crystal & system & theory & remark & result \\
\hline
Si–O bond cleavage in Si(OSiH3)F2-OSiH3 (a cluster model of SiO2) by OH⁻ in aqueous solution & 6 further explicit waters, etchant at 1 mol/L, associative path & LC-ωPBE-D3(BJ)/SMD//B3LYP-D4 & this method missed its lab check; in ωB97M-V/SMD it lies below a neighboring minimum, so is no barrier from that side & Gibbs energy at 25 °C of the fifth transition state, in which the silicon–oxygen bond breaks, measured from the separate reactants 6.2 kJ/mol \\
H3PO4-assisted aqueous reaction of H2O with the ring cluster SiF2NH(SiH2NH)3 (a model of silicon nitride) that breaks the Si–N bond of SiF2-NH & 3 further explicit waters, etchant at 1 mol/L, associative path & r²SCAN-D4/SMD//B3LYP-D4 & this method missed its lab check; in ωB97M-V/SMD it lies below a neighboring minimum, so is no barrier from that side & Gibbs free energy of the fifth transition state (2 H transfers) relative to the separated reactants at 25 °C -27.5 kJ/mol; Gibbs energy of the sixth transition state relative to the separated reactants (3 H transfers, 25 °C) 6.1 kJ/mol \\
H3PO4 attack on a SiF3-OSi(OH)3 cluster representing SiO2 with Si–O bond rupture in aqueous medium & 4 further explicit waters, etchant at 1 mol/L, associative path & ωB97M-V/C-PCM//B3LYP-D4 & this method missed its lab check; the vibrations don't confirm a saddle & Gibbs energy at 25 °C of the fifth transition state, in which the silicon–oxygen bond breaks, measured from the separate reactants 52.7 kJ/mol \\